Calculated properties

the reaction H2O* → OH* + H* on Ru(0001) precovered with 2.5 acac per nm², 1.59 nm² cell, acac: acetylacetonate; RPBE//rev-vdW-DF2 (remark: the clean surface's cell may differ in width); change in apparent activation energy relative to the clean surface, both measured from the gas phase: -0.06 eV
reaction NiCp(NO)* → Ni(Cp)* + NO* on Si-terminated NiSi2(111) precovered with 5.2 CH3 per nm², cell cross-section 1.15 nm^2; rev-vdW-DF2 (remark: this method missed its lab check on clean surfaces' barriers; it binds differently on the clean surface); change in apparent activation energy relative to the clean surface, both measured from the gas phase: 0.64 eV
reaction Rh(EtCp)(cod)* → Rh(cod)* + (EtCp)* on Rh(211) precovered with 7.9 O per nm², 1.78 nm² cell, cod: 1,5-cyclooctadiene; rev-vdW-DF2 (remark: this method missed its lab check on clean surfaces' barriers; it binds differently on the clean surface); change in apparent activation energy relative to the clean surface, both measured from the gas phase: 2.31 eV
Langmuir–Hinshelwood step Mo(CH₂CHCH₂)₄* + O* → Mo(CH₂CHCH₂)₃* + CH₂CH(CH₂)O* on the (110) surface of Mo precovered with 9.1 O per nm², cell cross-section 1.75 nm^2; optB88-vdW//rev-vdW-DF2 (remark: the same calculation in rev-vdW-DF2 missed its lab check on clean surfaces' barriers; the barrier may be far too high, as the path may not begin at the reactant's lowest pose; the path's real top is probably higher; only an estimate, as no saddle converged; it binds differently on the clean surface; the clean surface's cell may differ in width; the clean surface's value is doubtful); change in apparent activation energy relative to the clean surface, both measured from the gas phase: 1.82 eV